DFT results

1. Tl4AuTe2I (I4/mcm): r²SCAN E_form -0.29 eV/atom
2. WAs2 (C2/m): r²SCAN E_form -0.07 eV/atom